DFT results

4H-SiC (P63mc) with Bi on 1.56% of the C sites (7.6×10²⁰ cm⁻³) (periodic array of neutral dopants, site beside 4 Si (hexagonal), at the undoped r2SCAN lattice, site symmetry 3m, no spin-orbit coupling) was studied in r²SCAN (remark: not checked against measurements; another form is close in energy, and other methods may prefer it), where its energy shift of the bottom of the conduction band on doping, with the cores of the host atoms lined up equals -0.087 eV, its unfolded weight at the conduction band edge E_c equals 85 % and its CBM weight on Bi equals 2.1 %.
Within LAK on r2SCAN geometries, Mn-doped Si3Ge (P-4m2, 6.25% of Ge sites substituted, 7.5×10²⁰ cm⁻³) (neutral dopants arranged periodically in an ordered alloy, fixed undoped r2SCAN cell, without spin-orbit interaction) (remark: not checked against measurements) is found to have an energy shift of the bottom of the conduction band on doping, with the cores of the host atoms lined up of 0.037 eV, an unfolded weight at the conduction band edge E_c of 64 %, a CBM weight on Mn of 15 % and a conduction band edge spin splitting (minority minus majority) of -0.168 eV.
2H-WSe2 (P63/mmc) with Hf on 4.17% of the W sites (6.7×10²⁰ cm⁻³) (bulk layered crystal, periodic array of neutral dopants, at the undoped r2SCAN+rVV10 lattice, no spin-orbit coupling) was studied in TASK on r2SCAN+rVV10 geometries (remark: not checked against measurements; its carriers are neither clearly free nor bound), where its energy shift of the bottom of the conduction band on doping, with the cores of the host atoms lined up equals 0.044 eV, its unfolded weight at the conduction band edge E_c equals 95 % and its CBM weight on Hf equals 0.3 %.
P-substituted 2H-MoTe2 (P63/mmc, 1% of Te replaced, N_P = 2.6×10²⁰ cm⁻³) (layered bulk, periodic dopants (q = 0), undoped r2SCAN+rVV10 cell, w/o SOC) was studied in TASK on r2SCAN+rVV10 geometries (remark: not checked against measurements), where its energy shift of the bottom of the conduction band on doping, with the cores of the host atoms lined up equals 0.015 eV, its unfolded weight at the conduction band edge E_c equals 98 %, its CBM weight on P equals 0.1 % and its conduction band edge spin splitting (minority minus majority) equals 0.010 eV.
Within LAK on r2SCAN geometries, GaN (P63mc) with Sb on 6.25% of the N sites (2.7×10²¹ cm⁻³) (periodic array of neutral dopants, at the undoped r2SCAN lattice, no spin-orbit coupling) (remark: not checked against measurements) is found to have an energy shift of the bottom of the conduction band on doping, with the cores of the host atoms lined up of -0.103 eV, an unfolded weight at the conduction band edge E_c of 77 % and a CBM weight on Sb of 0.8 %.
Within TASK on r2SCAN geometries, AlP (F-43m) with a substitutional silicon concentration of 1.5×10²¹ cm⁻³ (6.25% of the phosphorus sublattice) (neutral dopants in a periodic supercell, undoped r2SCAN lattice parameters, without SOC) (remark: not checked against measurements; its carriers are neither clearly free nor bound) is found to have an energy shift of the bottom of the conduction band on doping, with the cores of the host atoms lined up of 0.062 eV, an unfolded weight at the conduction band edge E_c of 99 % and a CBM weight on Si of 2.3 %.
4H-SiC (P63mc) doped with beryllium to 1.3×10²¹ cm⁻³ (2.78% of the carbon sites) (neutral dopant in a periodic supercell, quasi-cubic site with 4 Si neighbors, undoped r2SCAN lattice parameters, 3m site symmetry, without SOC) was studied in TASK on r2SCAN geometries (remark: not checked against measurements; another form is close in energy, and other methods may prefer it), where its energy shift of the bottom of the conduction band on doping, with the cores of the host atoms lined up equals 0.135 eV, its unfolded weight at the conduction band edge E_c equals 94 %, its CBM weight on Be equals 1.0 % and its conduction band edge spin splitting (minority minus majority) equals 0.061 eV.
Within TASK on r2SCAN+rVV10 geometries, substitutionally doped 2H-MoTe2 (P63/mmc, V on Mo, site fraction 12.5%, N_V = 1.6×10²¹ cm⁻³) (layered bulk, periodic dopants (q = 0), undoped r2SCAN+rVV10 cell, w/o SOC) (remark: not checked against measurements; its carriers are neither clearly free nor bound) is found to have an energy shift of the bottom of the conduction band on doping, with the cores of the host atoms lined up of 0.040 eV, an unfolded weight at the conduction band edge E_c of 87 %, a CBM weight on V of 13 % and a conduction band edge spin splitting (minority minus majority) of 0.161 eV.
Within r2SCAN on r2SCAN+rVV10 geometries, Mn-substituted 2H-MoSe2 (P63/mmc, 4.17% of Mo replaced, N_Mn = 6.7×10²⁰ cm⁻³) (bulk vdW solid, neutral dopant array, undoped-host lattice parameters from r2SCAN+rVV10, site point group mm2, SOC off) (remark: not checked against measurements; another form is close in energy, and other methods may prefer it) is found to have an energy shift of the bottom of the conduction band on doping, with the cores of the host atoms lined up of 0.021 eV, an unfolded weight at the conduction band edge E_c of 70 %, a CBM weight on Mn of 0.7 % and a conduction band edge spin splitting (minority minus majority) of -0.055 eV.